Simulation summary

parallel-stacked WSi$_{2}$N$_{4}$ bilayer at the 50% point between AbBcBbA BcCaCcB and AbBcBbA CaAbAaC, in-plane lattice strained +2% along both axes, site letters run upward, cations lowercase and anions uppercase / DFT-LDA (remark: not checked against measurements) / relative stacking energy (reference: AbBcBbA BcCaCcB) 12.42 meV per unit cell / distance from the top atomic plane of the lower layer to the bottom atomic plane of the upper layer 3.097 Å